Crystal	Space group	System	measured	Theory	Remark	Result
CoBi2O6	P-31m	-	-	r2SCAN	-	largest local magnetic moment (spin contribution) 2.707 μB
InGaO3	Pcca	-	-	PBEsol	without LO-TO splitting	highest phonon wavenumber at q = 0 (without LO–TO splitting) 801 cm-1
LaPbO2Br	I4mm	-	-	r2SCAN	-	static dielectric constant ε0 17.1
Ta2Nb7	C2/m	(100) biaxial strain, ε = -2%	-	r2SCAN	-	longest Nb bond length in the first coordination shell 3.345 Å; out-of-plane strain normal to (100) 2.987 %
Pb4AtI7	Cm	-	-	r2SCAN+rVV10	-	heat of formation -0.99 eV per atom
manganese aluminum	Pm-3m	(110) biaxial strain, ε = +1.6%	unstrained MnAl (τ, P4/mmm): ordered moment 1.94 μB (for Mn)	M06-SX	-	density of states within about 0.2 eV of the Fermi energy 0.213 states/eV per atom; near-EF spin polarization -47.15 %; largest local magnetic moment (spin contribution) 3.859 μB
Sc4CuRuAg4	Cmmm	-	-	r2SCAN	-	volume per atom 17.8 Å^3/atom
ordered Ti0.5Hf0.5C	R-3m	cell parameters taken from TiVC2	-	LAK	-	density of states within about 0.2 eV of the Fermi energy 0.113 states/eV per atom
ScAl2N3	Imm2	-	-	HSE06+BSE	-	n at 589 nm including e–h interaction 2.361
ordered Na0.8K0.2I	Immm	-	-	PBEsol	-	incompressibility 16 GPa
ordered MgMo0.5W0.5Se4	C2	-	-	HSE06	-	calculated band gap Eg 0.39 eV
Si3CSn2	Imm2	(100) biaxial strain, ε = -1.5%	-	HSE06	-	volume per atom 20.1 Å^3/atom